tungsten dinitride (No. 227) | DFT (r2SCAN) | density 4.58 g/cm3 | energy above the lowest-energy combination of other phases 166 meV atom⁻¹ | crystal binding energy relative to isolated atoms 6.15 eV atom⁻¹ [measured: WN2 (hexagonal): density = 7700 kg/m³, or 7.7 g/cm³]
WCoB (No. 62) | DFT (r2SCAN) | density 13.92 g/cm3 | energy above the lowest-energy combination of other phases -16 meV atom⁻¹ | crystal binding energy relative to isolated atoms 6.67 eV atom⁻¹ | total DOS at the Fermi energy 0.20 per eV per atom [measured: density = 13.69 g/cm³]
YScIn (No. 194) | r2SCAN+rVV10 | density 5.41 g/cm3 | energy above the lowest-energy combination of other phases 16 meV atom⁻¹ | crystal binding energy relative to isolated atoms 4.22 eV atom⁻¹ | total DOS at the Fermi energy 0.92 per eV per atom
Ti8C2N3 (No. 12) | DFT-PBEsol | density 4.95 g/cm3 | energy above the lowest-energy combination of other phases 26 meV atom⁻¹ | total DOS at the Fermi energy 0.50 per eV per atom
Cu2CdO4 (No. 88) | DFT (r2SCAN) | density 6.76 g/cm3 | energy above the lowest-energy combination of other phases -65 meV atom⁻¹ | crystal binding energy relative to isolated atoms 3.76 eV atom⁻¹
10H-ZnS (P63mc) | DFT (r2SCAN) | density 4.13 g/cm3 | energy above the lowest-energy combination of other phases -600 meV atom⁻¹ | crystal binding energy relative to isolated atoms 3.18 eV atom⁻¹ [measured: ZnS (phase not stated): cohesive energy = 143.4 kcal/mol; ZnS (wurtzite, P63mc): density = 4.1 g/cm³ (synthetic)]
Cu2ZnSiTe3S (Cm) | r2SCAN+rVV10 | density 5.54 g/cm3 | energy above the lowest-energy combination of other phases 45 meV atom⁻¹ | crystal binding energy relative to isolated atoms 3.46 eV atom⁻¹
NaSr2AlP3 (No. 12) | r2SCAN+rVV10 | density 3.19 g/cm3 | energy above the lowest-energy combination of other phases -13 meV atom⁻¹ | crystal binding energy relative to isolated atoms 3.86 eV atom⁻¹
Mn2Ga3 (No. 83) | DFT (r2SCAN) | density 7.35 g/cm3 | energy above the lowest-energy combination of other phases 28 meV atom⁻¹ | crystal binding energy relative to isolated atoms 3.17 eV atom⁻¹ | total DOS at the Fermi energy 0.30 per eV per atom
Hf4InN (No. 10) | DFT-PBEsol | density 12.75 g/cm3 | energy above the lowest-energy combination of other phases 75 meV atom⁻¹ | total DOS at the Fermi energy 0.51 per eV per atom
AlRuO4 (No. 109) | DFT (r2SCAN) | density 5.44 g/cm3 | energy above the lowest-energy combination of other phases -11 meV atom⁻¹ | crystal binding energy relative to isolated atoms 5.53 eV atom⁻¹
La2Ni (Pnma) | DFT (r2SCAN) | density 6.91 g/cm3 | energy above the lowest-energy combination of other phases 0 meV atom⁻¹ | crystal binding energy relative to isolated atoms 4.38 eV atom⁻¹ | total DOS at the Fermi energy 0.95 per eV per atom
InHf6N3 (No. 11) | DFT-PBEsol | density 13.04 g/cm3 | energy above the lowest-energy combination of other phases 71 meV atom⁻¹ | total DOS at the Fermi energy 0.53 per eV per atom
La8Hf15Ir16Cu (No. 115) | DFT-PBEsol | density 13.30 g/cm3 | energy above the lowest-energy combination of other phases 33 meV atom⁻¹ | total DOS at the Fermi energy 0.88 per eV per atom
Sm3SbO7 (No. 63) | DFT (r2SCAN) | density 7.36 g/cm3 | energy above the lowest-energy combination of other phases -66 meV atom⁻¹
LuZn15Ge16P32 (No. 82) | DFT (r2SCAN) | density 4.24 g/cm3 | energy above the lowest-energy combination of other phases 45 meV atom⁻¹ | crystal binding energy relative to isolated atoms 3.36 eV atom⁻¹ | total DOS at the Fermi energy 0.15 per eV per atom
Ag2Cd3Cl8 (No. 12) | r2SCAN+rVV10 | density 4.42 g/cm3 | energy above the lowest-energy combination of other phases 16 meV atom⁻¹ | crystal binding energy relative to isolated atoms 2.78 eV atom⁻¹
SmBi3O6 (No. 146) | DFT (r2SCAN) | density 8.95 g/cm3 | energy above the lowest-energy combination of other phases 55 meV atom⁻¹
Sc2SnO2 (I4/mmm) | DFT (r2SCAN) | density 4.68 g/cm3 | energy above the lowest-energy combination of other phases 82 meV atom⁻¹ | crystal binding energy relative to isolated atoms 6.08 eV atom⁻¹ | total DOS at the Fermi energy 0.17 per eV per atom
La3SbSe6 (No. 36) | r2SCAN+rVV10 | density 5.56 g/cm3 | energy above the lowest-energy combination of other phases 63 meV atom⁻¹ | crystal binding energy relative to isolated atoms 4.95 eV atom⁻¹
Al2SnO5 (No. 63) | DFT (r2SCAN) | density 4.79 g/cm3 | energy above the lowest-energy combination of other phases 98 meV atom⁻¹ | crystal binding energy relative to isolated atoms 5.75 eV atom⁻¹
Mn2AlSi (I4/mmm) | DFT (r2SCAN) | density 5.31 g/cm3 | total DOS at the Fermi energy 0.61 per eV per atom
Sc4IrPt2 (No. 166) | DFT (r2SCAN) | density 9.43 g/cm3 | energy above the lowest-energy combination of other phases -17 meV atom⁻¹ | crystal binding energy relative to isolated atoms 6.09 eV atom⁻¹ | total DOS at the Fermi energy 0.37 per eV per atom
Mg2CdSe3 (No. 119) | r2SCAN+rVV10 | density 4.11 g/cm3 | energy above the lowest-energy combination of other phases 18 meV atom⁻¹ | crystal binding energy relative to isolated atoms 3.38 eV atom⁻¹